Computed values

1. substrate-free ultrathin film of anatase-type TiO2 (parent space group I41/amd, (001) orientation, 8 cation layers), pristine surface: HSE06 on r2SCAN+rVV10 geometries (remark: this method missed its lab check; the k-mesh can miss a band edge) ionisation energy (from the bulk band edge, mean of both faces) 7.93 eV
2. free-standing (110) film of 10 cation layers cut from zinc blende (F-43m) AlN, indexed with a = 4.4 Å, b = 4.4 Å, c = 4.4 Å, (2×2) slab, each surface with 3 adsorbed HF per 54 Å²: one-shot HSE06 on r2SCAN+rVV10 orbitals and geometries (remark: not checked against measurements; sensitive to the arrangement of H; the k-mesh can miss a band edge) ionisation energy (mean of both faces) 7.66 eV, electron affinity (mean of both faces) 3.83 eV, calculated band gap (counting any surface states) 3.83 eV
3. free-standing (001) slab of polar orthorhombic (Pca21) ZrO2 with 6 cation layers, uncapped film with its in-plane lattice relaxed, polar direction c, areas of the unrelaxed cut, sides named by that cut's polarization: one-shot HSE06 on r2SCAN+rVV10 orbitals and geometries (remark: not checked against measurements; the film left that phase as it relaxed, and what it became depends on the search; the k-mesh can miss a band edge) ionisation energy (polarization's positive face) 9.05 eV, ionisation energy (polarization's negative face) 9.04 eV, electron affinity (polarization's positive face) 3.18 eV, electron affinity (polarization's negative face) 3.18 eV, calculated band gap (counting any surface states) 5.86 eV
4. free-standing (001) slab of polar orthorhombic (Pca21) HfO2 with 6 cation layers, polar axis along c, 1 × (O → 2 F) per face per 26 Å² cell, face polarity as cut: r2SCAN+rVV10 (remark: not checked against measurements; the film left that phase as it relaxed, and what it became depends on the search; the k-mesh can miss a band edge) ionisation energy (polarization's positive face) 7.70 eV, ionisation energy (polarization's negative face) 7.84 eV, electron affinity (polarization's positive face) 3.39 eV, electron affinity (polarization's negative face) 3.52 eV, calculated band gap (counting any surface states) 4.32 eV
5. a free-standing (110) film of 8 cation layers cut from polar orthorhombic (Pca21) Hf0.5Zr0.5O2, polar axis c, Hf and Zr in alternate planes, with 1 HF taken up on each face per 37 Å² cell: r2SCAN+rVV10 (remark: not checked against measurements; sensitive to the arrangement of H; the k-mesh can miss a band edge) ionisation energy (mean of both faces) 7.46 eV, electron affinity (mean of both faces) 2.97 eV, calculated band gap (counting any surface states) 4.49 eV
6. free-standing (100) film of 6 cation layers cut from body-centred tetragonal (P42/mnm) GaN, indexed with a = 5.5 Å, b = 5.5 Å, c = 3.2 Å, (2×1) slab, each surface with 2 adsorbed HF per 35 Å²: r2SCAN+rVV10 (remark: not checked against measurements; sensitive to the arrangement of H; the k-mesh can miss a band edge) ionisation energy (mean of both faces) 8.17 eV, electron affinity (mean of both faces) 5.59 eV, calculated band gap (counting any surface states) 2.57 eV
7. freestanding Ga2O3 membrane with (100) faces and 6 cation layers, taken from the β polymorph (C2/m), indexed with a = 12.2 Å, b = 3.0 Å, c = 5.8 Å, (2×1) slab, each surface with 2 adsorbed NH3 per 35 Å²: one-shot HSE06 on r2SCAN+rVV10 orbitals and geometries (remark: not checked against measurements; some molecules are loosely bound and turn easily; sensitive to the arrangement of H; the k-mesh can miss a band edge) ionisation energy (mean of both faces) 6.04 eV, electron affinity (mean of both faces) 1.94 eV, calculated band gap (counting any surface states) 4.09 eV
8. free-standing (100) slab of polar orthorhombic (Pca21) ZrO2 with 6 cation layers, polar axis [001], bare (1×2) slab, 2 Al on Zr sites and 1 oxygen vacancy per 51 Å², dopants in the topmost cation layer: r2SCAN+rVV10 (remark: not checked against measurements; the k-mesh can miss a band edge) ionisation energy (face near the dopants) 7.90 eV, ionisation energy (far face) 7.37 eV, electron affinity (face near the dopants) 4.09 eV, electron affinity (far face) 3.57 eV, calculated band gap (counting any surface states) 3.81 eV